Task: estimate the r²SCAN+rVV10 with HSE06 band edges result for Nb vacancy in Cu6NbVTe8 [P-42m] (remark: further charges may be stable).
Answer: unpaired electrons (charge +1) 0.00, unpaired electrons (charge 0) 1, unpaired electrons (charge -1) 2 and unpaired electrons (charge -2) 3

Q: What does HSE06 give for La on Al's site next to Y on Al's site in alpha-Al2O3 [R-3c] (remark: shallow levels aren't counted)?
A: The highest stable charge is 2 e.

Q: What does r2SCAN give for the orthorhombic RhGa₃(010) surface [Cmcm] (terminated by Ga over 2 Ga)?
A: The outer atoms move out from slab middle (Ga) is -0.17 Å.

Task: estimate the r²SCAN with HSE06 band edges result for N substituting for S in hexagonal La₃CuSiS₇ [P6₃] (Wyckoff site 6c, atomic coordinates 0.12, 0.59, 0.28).
Answer: transition level above valence band (0/-1) 0.65 eV and transition level below conduction band (0/-1) 2.02 eV

Q: What does r2SCAN give for the triclinic LiReO₄(01-1) surface [P-1] (terminated by O over 2 O, from the bulk band edges)?
A: The electron affinity is 3.57 eV.

Q: What does r²SCAN with HSE06 band edges give for roquesite (CuInS₂)?
A: The p type limit above valence band is -0.16 eV and the n type limit below conduction band is -0.26 eV.

Task: estimate the r2SCAN result for the minrecordite CaZn(CO₃)₂(0001) surface (terminated by half a plane of Zn over CO₃, from the bulk band edges).
Answer: ionization energy 6.59 eV

Task: estimate the HSE06 result for a random substitutional alloy of V₀.₃₇₅Ge₀.₆₂₅O₂ [P4₂/mnm].
Answer: calculated band gap 2.76 eV

Q: What does HSE06 give for the LiGaSi₂O₆ clinopyroxene(100) surface [C2/c] (terminated by O over O and Si, from the bulk band edges)?
A: The electron affinity is 3.62 eV.

Q: What does r²SCAN with HSE06 band edges give for Ni on Mg's site in Cu2MgTiS4 [I-42m] (in the growth that favours it most)?
A: The formation energy with Fermi level in mid gap is 0.44 eV.

Q: What does r²SCAN+rVV10 give for the hexagonal Ca₅Sb₃(10-11) surface [P6₃/mcm] (terminated by half a plane of Ca over Sb)?
A: The tensile surface stress averaged over directions is 0.1 N/m.

Task: estimate the r2SCAN result for the orthorhombic ScZr₂Cu₃Al₃(010) surface [Amm2] (terminated by Al over Cu).
Answer: work function 4.56 eV